Computed values

Task: estimate the r2SCAN with HSE06 band edges result for interstitial Mo in GaAl7N8 [Cm] (an ordered alloy) (remark: a lower state may be missing; less sure for a partly filled d or f shell; a charge may not be stable; the host's gap may be too narrow).
Answer: (−1/0) thermodynamic transition level above the valence band edge 5.10 eV, (−1/0) thermodynamic transition level below the conduction band edge 0.13 eV, (−2/−1) thermodynamic transition level above the valence band edge 5.14 eV and (−2/−1) thermodynamic transition level below the conduction band edge 0.09 eV

Task: estimate the RPBE//r2SCAN+rVV10 result for the etch step (*Si)2(*SiH)GeH + F2(g) → (*Si)2GeHF + *SiHF (F2 breaking the Ge-Si dimer bond; Ge in place of the reacting Si atom) on Si(100)(2×1)-H, one H atop each dimer atom (1.18 nm² slab cell) (remark: not checked against measurements).
Answer: reaction energy ΔEr from the isolated reactants to the product -6.11 eV and reaction energy from the separated reactants to the product, at the best site found -6.25 eV

Task: estimate the r2SCAN+rVV10 result for initially bare monoclinic ZrO2(-111), after replacing 6.8 O per nm² by 2 Br each (1.33 nm² cell) (remark: a rebuilt layer, which a real surface needn't reach).
Answer: Q_Bader (mean) of added Br bound to 2 Zr -0.61 e and mean Br-Zr bond distance for added Br coordinated to 2 Zr 2.747 Å

Q: What does r2SCAN + T-matrix and Boltzmann transport give for Cr substituting for In in GaInZnO₄ [R3m] (ordered host lattice, charge-neutral defect with 3 unpaired electron spins, N_defect = 1 x 10^20 cm^-3) (remark: this method missed its lab check; leaves out scattering by the defect's spin or reorientation; the real, disordered material conducts heat much less well)?
A: The in-plane (⊥ c) lattice thermal conductivity at 300 K is 25.4 W/m-K and the lattice thermal conductivity along the c axis at 300 K is 18.9 W/m-K.

Q: What does DFT-r2SCAN give for Mg/Zr co-substituted wurtzite GaN with cation-site fractions of 8.33% Mg and 8.33% Zr (no applied stress, one SQS realization with cell contents Ga₄₀Mg₄Zr₄N₄₈) (remark: the same calculation in r2SCAN+rVV10 missed its lab check)?
A: The εxx^∞ (x ⊥ c) is 5.58 and the out-of-plane optical dielectric constant (parallel to c) is 5.76.

Q: What does rev-vdW-DF2 give for a bilayer of α-In2Se3-type Ga2S3 (fourfold side down) in AbBcA CaAbC stacking (sites labeled bottom to top, uppercase for anions and lowercase for cations) (remark: not checked against measurements; sensitive to the choice of valence shells)?
A: The energy relative to AbBcA BcCaB stacking is 5.35 meV per unit cell and the distance from the top atomic plane of the lower layer to the bottom atomic plane of the upper layer is 3.133 Å.

Q: What does HSE06 ΔSCF on r2SCAN geometries give for an In atom (with a share of the trapped electrons; neighbours O at 2.07, 2.22, 2.23 and 2.34 Å; H at 1.70 Å; nearest metal Ga at 2.88 Å; 1.7 Å from the defect) at an O vacancy holding one H (charge -1; as H on metal; the missing O was bonded to 4 In; nearest metals Ga at 1.6 Å, In at 2.2 Å, In at 2.3 Å, In at 2.6 Å and In at 3.7 Å) in a-In-Ga-O (cation ratio In:Ga = 3:1) (remark: not checked against measurements; a learned potential made the glass; it may ionize in a larger cell; metals trap two of the electrons, and in HSE06 such forms are almost never as stable as charge +1; without the cell's charged background, about 0.2 eV higher per unit of positive charge)?
A: The In 3d core-level binding energy shift relative to the In average in the defect-free film is 0.25 eV.

Task: estimate the B3LYP-D4/C-PCM result for the third transition state in the aqueous oxidation of the Si-Si bond of SiH2(OH)-Si(SiH3)(GeH3)2 (a cluster model of SiGe) by H2O2 (3 further explicit waters, etchant at 1 mol/L, multistep oxidation; at this point: Si-O forms, Si-Si breaks, O-O breaks and H transfer).
Answer: Si-Si bond distance (bond to the leaving group) 2.468 Å and imaginary frequency magnitude 422 cm^-1

Task: estimate the DFT-PBEsol result for monoclinic (P21/c) HfO2 with Gd on 12.5% of the cation sites, Si on 6.25% of the cation sites and compensating vacancies on 3.12% of the O sites (stress-free, one quasi-random Hf26Gd4Si2O62 cell).
Answer: ⟨ε^S⟩, static relative permittivity 17.5, lowest principal static κ at fixed strain 15.0, intermediate principal static κ at fixed strain 17.9 and ε_max^S (static, largest principal value) 19.6

Q: What does DD-PBE0 on HSE06 geometries give for interstitial N next to interstitial N in 4H-SiC [P63mc] (4H polytype, charge +1, spin 1/2, about C1 symmetry, nucleus: Si with 4 C at 1.85 to 1.90 Å, 2.78 Å from the atom with the most spin) (remark: this charge is never the stable one)?
A: The Voronoi atomic spin population ρ is 0.064 electrons.

Task: estimate the r2SCAN+rVV10 on rev-vdW-DF2 geometries result for an ordered monolayer of the thiol C12H23F3S (R-SH → RS* + ½ H2, R = 12,12,12-trifluorododecyl) on bare Mo(110) (3.58 molecules per nm², 1 per cell) (remark: this kind of calculation missed its lab check; such changes were mostly too negative).
Answer: ΔΦ -0.86 eV

Task: estimate the DFT-r2SCAN result for D022 HfAl₃ [I4/mmm].
Answer: lattice constant a 3.922 Å and lattice constant c 8.856 Å
Experiment gives it a = 3.893, c = 8.925 Å (D022).

Task: estimate the optB88-vdW//r2SCAN+rVV10 result for the reaction RuO3(OH)* + H2 → (RuO3(OH)·H2)* (with its H-H bond parted) on AlN(0001), with NH2 on three in four of the top Al atoms and NH3 on the rest, carrying the product of N-H* + RuO4 → N-RuO3(OH)* (in-plane cell area 1.00 nm²) (remark: not checked against measurements; a higher saddle may lie on the way; the polar slab has an unscreened field; the reference surface relaxed to a lower form; the surface rearranged as it relaxed).
Answer: transition-state energy relative to the separated reactants 0.53 eV and maximum barrier from a local minimum on the reaction path 0.55 eV

Q: What does r2SCAN+rVV10 give for interstitial Cl inside the layer of free-standing monolayer BiOCl (remark: the same atoms are lower as another defect; such values missed their lab check)?
A: The (+1/+2) thermodynamic transition level above the valence band edge is -0.22 eV, the (+1/+2) thermodynamic transition level below the conduction band edge is 3.42 eV, the absolute (+2/+1) transition level (vacuum level = 0) is -7.94 eV, the (0/+1) thermodynamic transition level above the valence band edge is 2.18 eV, the (0/+1) thermodynamic transition level below the conduction band edge is 1.01 eV and the absolute (+1/0) transition level (vacuum level = 0) is -5.53 eV.

Q: What does ωB97M-V//ωB97X-D3(BJ) give for the gas-phase dissociative electron attachment e⁻ + Te(OH)(OiPr) → Te(OiPr)⁻ + OH (remark: not checked against measurements)?
A: The thermochemical threshold at 0 K is 0.95 eV.

Q: What does r2SCAN+rVV10 give for a tetragonal PbZr₀.₅Ti₀.₅O₃(001) film (space group P4mm) between two short-circuited SrO-terminated SrRuO₃(001) electrodes (17 cation planes thick, ending in (Zr,Ti)O2, ordered alloy, cubic perovskite SrRuO3 strained to fit the film, abrupt single-domain model, planes counted from the interface that the polarization points away from) (remark: not checked against measurements)?
A: The out-of-plane polar cation–anion displacement in cation layer 1 is 0.32 Å, the out-of-plane polar cation–anion displacement in cation layer 2 is 0.35 Å, the out-of-plane polar cation–anion displacement in cation layer 3 is 0.28 Å, the out-of-plane polar cation–anion displacement in cation layer 4 is 0.36 Å, the out-of-plane polar cation–anion displacement in cation layer 5 is 0.28 Å and the out-of-plane polar cation–anion displacement in cation layer 6 is 0.37 Å.

Task: estimate the r2SCAN+rVV10 result for the reaction Sb (adatom) + Si (top layer) → Sb (top layer) + Si (adatom) (incorporation of an adatom) on clean Si(001)-2×1, strained by −1.5% in its plane (2.29 nm² cell).
Answer: mean adatom–host bond distance for antimony 2.61 Å and mean bond length ⟨d(Sb–host)⟩ for Sb in the first surface layer 2.61 Å

Q: What does r2SCAN+rVV10 give for AlMe3 adsorbed on α-quartz SiO2(10-10) with 7.6 vicinal silanols per nm² (adsorbed as the whole molecule, 0.76 per square nanometre)?
A: The shortest bond from adsorbate Al to surface O is 1.97 Å and the largest change in d(Al–C) from the free to the adsorbed molecule is 0.032 Å.

Task: estimate the B2GP-PLYP-D3(BJ)//ωB97X-D3(BJ) result for the gas-phase dissociative electron attachment e⁻ + Hf(OtBu)2 → Hf(OtBu) + OtBu⁻ (remark: not checked against measurements).
Answer: thermochemical threshold at 0 K 3.67 eV

Task: estimate the r2SCAN+rVV10//rev-vdW-DF2 result for Ni(acac)2 adsorbed on Ni/Si-terminated NiSi(111) precovered with 2.6 H per nm² (1.54 nm² cell, acac: acetylacetonate) (remark: the same calculation in rev-vdW-DF2 missed its lab check on clean surfaces; it binds differently on the clean surface).
Answer: adsorption energy relative to that on the clean surface (positive = destabilized) 0.33 eV

Q: What does transition-state theory on rev-vdW-DF2//r2SCAN+rVV10 give for the reaction [C6H5N]H* + Hf(NMe2)4 → [C6H5N]Hf(NMe2)3* + HNMe2 (Hf(NMe2)4 = tetrakis(dimethylamido)hafnium) at a full inhibitor layer of aniline (bound by aniline → C6H6N* + ½ H2; 1.9 per nm²) on clean Ru(0001) (A = 1.57 nm², P = 10 Pa) (remark: not checked against measurements; with estimated vibrations)?
A: The log10(r_net / s⁻¹) per site at 150 °C, competing reactions neglected is -1.8, the log10(r_net / s⁻¹) per site at 250 °C, competing reactions neglected is -2.8 and the log10(r_net / s⁻¹) per site at 350 °C, competing reactions neglected is -3.4.

Task: estimate the DFT (LDA) result for 4-layer WS₂ with AbA BcB CbC BaB stacking (sites labeled bottom to top, uppercase for anions and lowercase for cations) (remark: not checked against measurements; the LDA lacks long-range dispersion).
Answer: layer-layer binding energy per vdW interface 12.29 meV/Å²

Task: estimate the B2GP-PLYP-D3(BJ)//ωB97X-D3(BJ) result for the gas-phase electron-impact dissociative ionization Sn(SiH₃) + e⁻ → SiH₃⁺ + Sn + 2e⁻ (remark: not checked against measurements; an atom's spin-orbit lowering may be too small).
Answer: thermochemical threshold at 0 K 10.19 eV

Q: What does CCSD(T)//PBE0-D3(BJ) give for the gas-phase reaction PH2F → PH2 + F?
A: The BDE at 298 K is 457.3 kJ/mol.